When the Al_Hf-Al_Hf complex in monoclinic hafnium oxide (total magnetic moment 2 μB for q = +2 and 1 μB for q = +1) is calculated with DD-r²SCAN (remark: the same atoms are lower as another defect; the host itself traps this carrier about as well), the trap level Et − Ev (2+/+) is 0.88 eV and the trap depth Ec − Et (2+/+) is 5.70 eV. We ran HSE06 on the point defect Ni_C in cubic diamond (carbon) (charge -1, spin 3/2, about Td symmetry, nucleus: C with 4 C at 1.54 to 1.55 Å, 2.95 Å from the atom with the most spin, mean of 12 alike) and found that its smallest-magnitude principal component of the carbon-13 HFC tensor is 1.47 MHz, its A(¹³C) principal value (second largest in magnitude) is 2.12 MHz, its principal ¹³C hyperfine coupling constant of largest magnitude is 3.16 MHz and its core contribution to A_iso(¹³C) is -0.45 MHz. We ran CCSD(T)//ωB97X-D3(BJ) on the gas-phase ligand-exchange reaction GeH3Cl + AlH3 → GeH4 + AlH2Cl (remark: not checked against measurements) and found that its enthalpy change from reactants to products at 298 K is -101.0 kJ/mol. We ran binary-encounter-Bethe (BEB) theory on G0W0 levels//ωB97X-D3(BJ) on gaseous Nb(NtBu)(OH) (name: (tert-butylimido)(hydroxo)niobium) (remark: not checked against measurements; a ground state's spin is unsure) and found that its electron collisional ionisation rate coefficient in a Maxwellian plasma with kT_e = 2 eV is 1.5e-15 m³/s, its electron collisional ionisation rate coefficient in a Maxwellian plasma with kT_e = 3 eV is 8.3e-15 m³/s, its electron collisional ionisation rate coefficient in a Maxwellian plasma with kT_e = 5 eV is 4.1e-14 m³/s and its electron collisional ionisation rate coefficient in a Maxwellian plasma with kT_e = 10 eV is 1.8e-13 m³/s. We ran optB88-vdW//rev-vdW-DF2 on the elementary step BH2N(C(CH3)(NCH3))(CH3)* → BH2* + Me-amd* on the (0001) surface of cobalt (Me-amd: N,N'-dimethylacetamidinate) (remark: not checked against measurements; a lower, chelated state may have been missed) and found that its ΔE of reaction with adsorbates at infinite separation is 0.70 eV. When one impact of a neutral 50 eV Ar atom on Mo(110)-(2×1)-O, 0.5 ML O in threefold hollow sites (perpendicular incidence, path 0.72 Å from O lying 1.1 Å above the top and 0.97 Å from Mo lying 0.1 Å below the top, slab temperature 0 K) is calculated with PBEsol on r²SCAN geometries (remark: not checked against measurements; one trajectory, not a mean), the permanent energy change of the relaxed substrate and any sputtered or scattered species at rest, referenced to the unbombarded substrate and free projectile is 0.50 eV. We ran PBE0-D3(BJ)//ωB97X-D3(BJ) on the gas-phase ligand exchange Co(CH2CHCH2)(CO)3 + TiCl4 → CoCl(CO)3 + Ti(CH2CHCH2)Cl3 (remark: not checked against measurements) and found that its relative enthalpy ΔH of the singlet TS in step 1 of 2 at 298 K (separated reactants as zero) is 77.8 kJ/mol. When a single oxygen vacancy flanked by 2 N that substitute for 2 O, near the interface of amorphous Al2O3 on amorphous InGaZnO4 (at a depth of 0.6 Å in amorphous Al2O3 from interface 1) is calculated with HSE06 (remark: one site in one model; involves a charge at which two N have bonded as N2 or its anion; the defect moves or rebonds away from this site), the M_tot (spin) for charge state +5 is 1 μB and the max. Hirshfeld spin per atom (N, q = +5) is 0.42 μB.